Formula & System & Method & Remark & Result \\
\hline
bare (111)-oriented rhodium surface & intact adsorbed TiF4, 1.01 nm⁻² coverage & r2SCAN on r2SCAN+rVV10 geometries & - & work function with the adsorbate 5.79 eV \\
gas-phase addition pathway from MoO$_{2}$F$_{2}$ + SiH$_{4}$ to Mo(SiH$_{3}$O)(OH)F$_{2}$ & - & transition-state theory with Eckart tunneling on r2SCAN-D4//ωB97X-D3(BJ) & not checked against measurements; needs a change of spin, so may be far slower; may be far slower at low pressure; a path in another spin may be far faster & log10 of the rate constant in cm³ molecule⁻¹ s⁻¹ (100 °C, singlet path, high-pressure limit) -33.9; log10 of the rate constant in cm³ molecule⁻¹ s⁻¹ (200 °C, singlet path, high-pressure limit) -29.7; log10 of the rate constant in cm³ molecule⁻¹ s⁻¹ (300 °C, singlet path, high-pressure limit) -26.8; log10 of the rate constant in cm³ molecule⁻¹ s⁻¹ (400 °C, singlet path, high-pressure limit) -24.8 \\